{"formula": "DyAgTe2(001) slab", "sg": "No. 113", "case": "4.7 Å thick layer", "xc": "DFT-PBEsol", "remark": "doubtful", "average DOS within approximately ±0.2 eV of the Fermi level [states/eV per atom]": 2.093}
{"formula": "Ca4AuAgN2(010) slab", "sg": "No. 38", "case": "7.0 Å thick layer", "xc": "DFT-HSE06", "calculated energy band gap [eV]": 0.2}
{"formula": "La5YSb6", "sg": "No. 12", "xc": "DFT-HSE06", "calculated energy band gap [eV]": 0.0}
{"formula": "KCuC2", "sg": "P4/mmm", "xc": "MS2", "conduction-band effective mass [m_0]": 0.54}